DFT results

GeBi₂S₂Te₂ (space group I-4m2) (at 4 GPa) was studied in GGA-PBE, where its volume equals 27 Å³/atom.